DFT results

According to Meep, on r²SCAN, C2 Nb2 Zr1 [R-3m] has a wire grid polarizer contrast ratio at 365 nm of 29.4 dB and a wire grid polarizer transmission (365 nm) of 65 %. According to Meep, on r²SCAN, Ag2 Ge1 S2 Te1 [Imm2] (gap: own, wavelength: 365, period: 100, width: 30, height: 150) has a wire grid polarizer contrast ratio at 365 nm of 17.9 dB and a wire grid polarizer transmission (365 nm) of 72 %. According to Meep, on r²SCAN, Ga1 N3 Zr4 [P6_3/mmc] has a wire grid polarizer contrast ratio at 365 nm of 17.1 dB and a wire grid polarizer transmission (365 nm) of 61 %. At the Meep, on r²SCAN with the gap of HSE06 level, spinel cadmium selenochromite shows a wire grid polarizer contrast ratio at 365 nm of 22.1 dB and a wire grid polarizer transmission (365 nm) of 69 %. According to Meep, on r²SCAN+rVV10 with the gap of HSE06, bismuth orthoarsenate (BiAsO4) [I4_1/a] has a wire grid polarizer contrast ratio at 365 nm of 0.1 dB and a wire grid polarizer transmission (365 nm) of 96 %. At the Meep, on r²SCAN+rVV10 level, Ba5 La3 Te8 [R-3m] shows a wire grid polarizer contrast ratio at 365 nm of 11.3 dB and a wire grid polarizer transmission (365 nm) of 78 %. At the Meep, on r²SCAN level, Ge1 Nb1 Sc1 [P4/nmm] shows a wire grid polarizer contrast ratio at 365 nm of 31.0 dB and a wire grid polarizer transmission (365 nm) of 67 %. At the Meep, on r²SCAN+U with the gap of HSE06 level, vanadium trioxide (V2O3) [Ibca] shows a wire grid polarizer contrast ratio at 365 nm of 3.8 dB and a wire grid polarizer transmission (365 nm) of 86 %. At the Meep, on PBEsol level, N6 Ti1 Y8 [R-3] (gap: HSE06, wavelength: 365, period: 100, width: 30, height: 150) shows a wire grid polarizer contrast ratio at 365 nm of 11.9 dB and a wire grid polarizer transmission (365 nm) of 71 %. At the Meep, on r²SCAN level, Ac2 Hg1 O2 [I4/mmm] shows a wire grid polarizer contrast ratio at 365 nm of 2.6 dB and a wire grid polarizer transmission (365 nm) of 85 %. At the Meep, on r²SCAN level, Mn3 Zn11 [Cmmm] (gap: HSE06, wavelength: 365, period: 100, width: 30, height: 150) shows a wire grid polarizer contrast ratio at 365 nm of 31.8 dB and a wire grid polarizer transmission (365 nm) of 71 %. At the Meep, on r²SCAN level, Ga1 Mg7 [P-6m2] shows a wire grid polarizer contrast ratio at 365 nm of 22.8 dB and a wire grid polarizer transmission (365 nm) of 85 %. At the Meep, on r²SCAN with the gap of HSE06 level, O14 Sb2 Sr3 V3 [P-1] shows a wire grid polarizer contrast ratio at 365 nm of 2.0 dB and a wire grid polarizer transmission (365 nm) of 91 %. According to Meep, on r²SCAN+rVV10, MgRhP [P21/c] has a wire grid polarizer contrast ratio at 365 nm of 28.7 dB and a wire grid polarizer transmission (365 nm) of 65 %. According to Meep, on r²SCAN, Er3 S1 Tl1 [Pnma] has a wire grid polarizer contrast ratio at 365 nm of 16.9 dB and a wire grid polarizer transmission (365 nm) of 64 %. According to Meep, on r²SCAN with the gap of HSE06, Bi1 Gd3 O3 [C2/m] has a wire grid polarizer contrast ratio at 365 nm of 19.4 dB and a wire grid polarizer transmission (365 nm) of 69 %.